{"formula": "reduced-density amorphous InGaZnO₄ (ρ = 5.53 g cm⁻³)", "case": "O atom (bonded to 4 In; 3.87 Å from the defect) at an O vacancy (charge 0; the missing O was bonded to 1 In, 2 Ga and 1 Zn; nearest metals Zn at 1.5 Å, Ga at 1.7 Å, Ga at 2.3 Å, In at 2.4 Å and Ga at 3.7 Å)", "xc": "LAK on r2SCAN geometries", "remark": "such values missed their lab check; a learned potential made the glass", "¹⁷O quadrupolar coupling constant C_Q [MHz]": -2.67}